Computed values

r²SCAN run on Na3Mn3CrS8 [#166] finished: calculated band gap = 0.00 eV
r2SCAN+U+rVV10 run on MgMnCl4 [#166] finished: energy above hull = 1 meV/atom, density = 2.72 g/cm³
r²SCAN run on VFePd2 [#123] finished: plasma frequency = 3.58 eV, rms Fermi velocity = 3.44 ×10⁵ m/s, resistivity times mean free path = 16.1 ×10⁻¹⁶ Ω m², lowest plasma frequency = 3.39 eV, highest plasma frequency = 3.95 eV, resistivity times mean free path along best axis = 13.3 ×10⁻¹⁶ Ω m²
r2SCAN+U run on monoclinic FeAsO4 [#14] finished: hole mass (at 7° from the normal to the bc plane) = 3.0 m_e, hole mass (at 7° from c) = 4.3 m_e, hole mass (along b) = 9.7 m_e
r²SCAN run on rhombohedral Ni3S2 finished: electrons per atom (filled shells, Ni 3d) = 8.8, band centre from the Fermi level (filled shells, Ni 3d) = -2.17 eV, electrons per atom (filled shells, S 3p) = 4.6, band centre from the Fermi level (filled shells, S 3p) = -5.77 eV
r²SCAN run on Pt6AuSn [P4/mmm] finished: resistivity times mean free path along worst axis = 9.33 ×10⁻¹⁶ Ω m²
r2SCAN shifted to the HSE06 gap run on Ca2InO3F [#129] finished: refractive index at long wavelengths = 1.78, electronic permittivity = 3.16, refractive index at 589 nm = 1.81, birefringence at long wavelengths = 0.018, birefringence at 589 nm = 0.016, Abbe number = 36
r2SCAN+rVV10 run on Ta2PdSe4S2 [#12] finished: elastic constant (C46) = -5.4 GPa
r²SCAN run on YP3O9 [#11] finished: mean electron mass = 0.56 m_e
r2SCAN+U run on Mn3Ga2O8 [C2/m] finished: elastic constant (C11) = 210 GPa, elastic constant (C12) = 67.6 GPa, elastic constant (C13) = 50.0 GPa, elastic constant (C22) = 371 GPa, elastic constant (C23) = 85.0 GPa, elastic constant (C33) = 192 GPa
r²SCAN run on Sr2AgO3 [#71] finished: absorption of a small sphere in water (400 to 700 nm) = 4.8 μm²/μm³, absorption of a small sphere in water (700 to 1350 nm) = 18 μm²/μm³
r2SCAN+SOC run on Fe7Co [#71] finished: orbital moments (spins along a, Co) = 0.064 μB, orbital moments (spins along b, Co) = 0.061 μB
r²SCAN run on Hf6ZnGa2 [P-62m] finished: interband ε2 (3 eV) = 11, interband ε2 (5 eV) = 9.7
r²SCAN run on Ni2PdTe2 [#15] finished: states at the Fermi level = 0.63 per eV per atom
r²SCAN run on K2B12F12·4H2O [P-1] finished: electrons per atom (filled shells, K 3p) = 6.0, band centre from the valence band top (filled shells, K 3p) = -11.46 eV, electrons per atom (filled shells, H 1s) = 0.3, band centre from the valence band top (filled shells, H 1s) = -7.02 eV, electrons per atom (filled shells, B 2p) = 1.8, band centre from the valence band top (filled shells, B 2p) = -4.77 eV
r²SCAN run on MgPt5Ga [#123] finished: colour CIELAB (L*) = 81, colour CIELAB (a*) = 3, colour CIELAB (b*) = -4, colour CIELAB (C*) = 5